When Ba2RuRhSi2 in #115 is calculated with r2SCAN+rVV10, the volume is 27.8 Å3/atom.
When YZn2Sn2 in Cmcm is calculated with DFT-r2SCAN, the volume is 21.3 Å3/atom.
When MgGaAl in #62 is calculated with DFT-r2SCAN, the volume is 18.3 Å3/atom.
We ran DFT-r2SCAN on HoCoSi in #62 and found that its volume is 16.4 Å3/atom.
We ran DFT-r2SCAN on Mo12Al3Si in #47 and found that its volume is 15.0 Å3/atom.
When CaGe5Br12 in #12 is calculated with r2SCAN+rVV10, the volume is 29.6 Å3/atom.
When RaSrMgP2 in #36 is calculated with r2SCAN+rVV10, the volume is 29.2 Å3/atom.
When RbAgNpCl6 in #163 is calculated with r2SCAN+rVV10, the volume is 32.6 Å3/atom.
We ran DFT-r2SCAN on Na10O3Br4 in I4/mmm and found that its volume is 19.8 Å3/atom.
We ran r2SCAN+rVV10 on K2CeBr2Cl4 in #12 and found that its volume is 31.3 Å3/atom.
When Na3CuF7 in Cm is calculated with DFT-r2SCAN, the volume is 12.6 Å3/atom.
We ran DFT-r2SCAN on La6In2N in #225 and found that its volume is 30.4 Å3/atom.
We ran DFT-r2SCAN on ScFeP in P21/m and found that its volume is 14.4 Å3/atom.
When Y2MnAuC in P4/mmm is calculated with DFT-r2SCAN, the volume is 19.1 Å3/atom.
We ran r2SCAN+rVV10 on Si3O2Cl8 in Pnma and found that its volume is 25.0 Å3/atom.
When Rb2Hg3ZnF12 in R-3m is calculated with DFT-r2SCAN, the volume is 19.0 Å3/atom.